Calculated properties

[DFT (r2SCAN)] VCoIr (space group P63/mmc): unscreened Drude plasma frequency ħω_p = 3.02 eV, minimum unscreened plasma energy over polarizations = 2.44 eV, first (lowest) plasmon energy = 13.65 eV, solar absorptance of an opaque sample = 37 %, light transmittance τ_v of a 10 nm layer = 8 %, width of the hyperbolic region = 0.00 eV
[DFT (r2SCAN)] Sc₂PdGa₃ (space group Fmmm): unscreened Drude plasma frequency ħω_p = 4.17 eV, minimum unscreened plasma energy over polarizations = 3.24 eV, first (lowest) plasmon energy = 13.72 eV, −Re(ε)/Im(ε) at a wavelength of 633 nm = 0.11, solar absorptance of an opaque sample = 44 %, light transmittance τ_v of a 10 nm layer = 30 %
[DFT (r2SCAN)] Y₃Rh₂IrIn₃ (space group P-62m): unscreened Drude plasma frequency ħω_p = 3.31 eV, minimum unscreened plasma energy over polarizations = 2.79 eV, first (lowest) plasmon energy = 13.30 eV, solar absorptance of an opaque sample = 41 %, light transmittance τ_v of a 10 nm layer = 28 %, width of the hyperbolic region = 0.00 eV
[DFT (r2SCAN)] Ni2VGa (space group P4/mmm): unscreened Drude plasma frequency ħω_p = 4.42 eV, minimum unscreened plasma energy over polarizations = 4.22 eV, first (lowest) plasmon energy = 14.60 eV, solar absorptance of an opaque sample = 42 %, light transmittance τ_v of a 10 nm layer = 20 %, width of the hyperbolic region = 0.00 eV